Calculated properties

| Formula | System | Method | Remark | E_th (thermochemical, 0 K) [eV] |
|---|---|---|---|---|
| Cl-atom loss on electron ionization of gaseous BCl3(NH3) (products: BCl2(NH3)⁺ + Cl + 2 e⁻) | - | ωB97M-V//ωB97X-D3(BJ) | not checked against measurements | 10.53 |
| gas-phase dissociative ionization e⁻ + CuCp(py) → CuCp⁺ + pyridine + 2 e⁻ | py: pyridine | ωB97M-V//ωB97X-D3(BJ) | not checked against measurements | 9.04 |
| electron-attachment-induced fragmentation of vapor-phase BBrI into BI⁻ and neutral Br | - | CCSD(T)//ωB97X-D3(BJ) | not checked against measurements | 2.23 |
| gas-phase dissociative ionization e⁻ + TeMe(SiH3) → Te(SiH3) + CH3⁺ + 2 e⁻ | - | PBE0-D3(BJ)//ωB97X-D3(BJ) | not checked against measurements | 12.18 |